Simulation summary

At the DFT-r2SCAN level, Ti2TaIn in P4/mmm shows a magnetization M of 0.00 μ_B/atom.
At the r²SCAN+U level, Na2ZnMn2O6 in C2/m shows a me* of 2.50 m₀.
At the r²SCAN+U level, Gd3VO5(OH)3 in P21/m shows a magnetization M of 0.00 μ_B/atom.
According to r²SCAN with spin–orbit coupling, Sr5Bi3F in I4/mcm has a spin splitting ΔEVB of 0.00 meV, a spin-splitting parameter α of the valence band of 0.00 eV Å, a conduction band spin-splitting energy of 0.00 meV and a linear spin-splitting coefficient of the conduction band of 0.00 eV Å.
According to DFT-r2SCAN, TiMo5Si2 in P-4m2 has a G of 139 GPa, a Young's modulus of 350 GPa, a Poisson ratio (ν) of 0.26, a crystal density of 8.32 g/cm^3, a hydrostatic bulk modulus of 245 GPa and a universal anisotropy factor AU of 0.11.
At the DFT-r2SCAN level, Zr3MnPd12 in P4/mmm shows a heat of formation of -0.74 eV per atom.
According to r²SCAN with spin–orbit coupling, Mg4CdSe5 in P3m1 has a spin splitting ΔEVB of 0.00 meV, a conduction band spin-splitting energy of 0.00 meV and a linear spin-splitting coefficient of the conduction band of 0.08 eV Å.
According to DFT-r2SCAN, BaCa2LaPd in P4/mmm has an elastic stiffness constant C11 of 45.8 GPa, an elastic stiffness constant C12 of 11.7 GPa, an elastic stiffness constant C13 of 17.2 GPa, an elastic stiffness constant C33 of 64.8 GPa, an elastic stiffness constant C44 of 15.3 GPa and an elastic stiffness constant C66 of 8.7 GPa.